Simulation summary

When the 197Au Mössbauer spectrum of Cu6Au2Zn3 [P-1] is calculated with r2SCAN meta-GGA, the Au quadrupole splitting is -1.86 mm/s, the electric field gradient Vzz at Au is -15.7 ×10²¹ V/m² and the quadrupole asymmetry parameter for gold is 0.87. When the Mössbauer hyperfine parameters of 197Au in Sc4Pt2Au [#166] is calculated with r2SCAN meta-GGA, the Au quadrupole splitting is 0.01 mm/s, the electric field gradient Vzz at Au is 0.104 ×10²¹ V/m² and the quadrupole asymmetry parameter for gold is 0.00. We ran r2SCAN meta-GGA on the Mössbauer hyperfine parameters of 193Ir in TaVIrPt [#47] and found that its Ir quadrupole splitting is -1.20 mm/s, its electric field gradient Vzz at Ir is -7.77 ×10²¹ V/m² and its quadrupole asymmetry parameter for iridium is 0.04. When the Mössbauer hyperfine parameters of 197Au in Ca5Pt2Au2 [#64] is calculated with r2SCAN meta-GGA, the Au quadrupole splitting is 0.14 mm/s, the electric field gradient Vzz at Au is 1.29 ×10²¹ V/m² and the quadrupole asymmetry parameter for gold is 0.32.